Simulation summary

[HSE06 ΔSCF on r2SCAN+rVV10 geometries] TiO2(110) (rutile, clean surface), surface Ti atom (bonded to 5 O, and to O of the adsorbate; 1.3 Å below the adsorbate-free surface's top heavy atom; one of 2 alike) beside reacted hexafluoroacetylacetone (enol) (split into C5HF6O2 (on Ti) and H (on O)), coverage 0.87 × 10¹⁴ cm⁻² (remark: its lab check passed, but had no case like this; its calibration, in a metal, may not carry over; other products may be lower; less sure, as electrons probably drifted into a level that the hole pulls down; less sure for a transition metal in a compound): BE(Ti 2p3/2) relative to E_vac of the surface prior to adsorption (single-line experimental calibration) = 464.33 eV
[PBEsol ΔSCF on r2SCAN+rVV10 geometries] bare C54-TiSi2(001), surface Ti atom (bonded to H and 8 Si, and to C of the adsorbate; level with the adsorbate-free surface's top heavy atom) beside intact adsorbed Ta(NtBu)(NEt2)3, coverage 0.64 per nm² (remark: its lab check passed, but had no case like this; the thin slab distorts; the surface is metastable, as it has a lower form; partly dissociated, with a bond stretched by over 18%; its calibration, in a metal, may not carry over; at best metastable, as a reacted form is lower; a bond of the surface opens): Ti 2p3/2 binding energy (referenced to the Fermi level, calibrated to one measured line) = 453.72 eV
[RPBE ΔSCF on r2SCAN+rVV10 geometries] pristine TiN(100), surface Ti atom (bonded to 5 N, and to Al of the adsorbate; 0.1 Å below the adsorbate-free surface's top heavy atom) beside the adsorbed product of the step AlMe3 → AlMe2* + Me*, coverage 0.86 × 10¹⁴ cm⁻² (remark: its lab check passed, but had no case like this; the program warned about the relaxation's electronic state; its calibration, in a metal, may not carry over; the product may have lower forms): Ti 2p3/2 binding energy (referenced to the Fermi level, calibrated to one measured line) = 454.64 eV
[r2SCAN ΔSCF on r2SCAN+rVV10 geometries] clean Ti(0001) surface, surface Ti atom (bonded to 9 Ti, and to 2 C and 2 O of the adsorbate; 0.3 Å above the adsorbate-free surface's top heavy atom) beside reacted Mo(CO)6 (split into C4MoO4 (on Ti), C (on Ti), O (on Ti) and CO (on Ti)), coverage 0.84 × 10¹⁴ cm⁻² (remark: its lab check passed, but had no case like this; other products may be lower): Ti 2p3/2 binding energy (referenced to the Fermi level, calibrated to one measured line) = 454.06 eV, binding energy offset of the titanium 2p3/2 photoemission peak from the substrate's own peak = 0.34 eV, initial-state term of ΔEB(Ti 2p3/2) relative to the substrate line = 0.25 eV, final-state term of ΔEB(Ti 2p3/2) relative to the substrate peak = 0.09 eV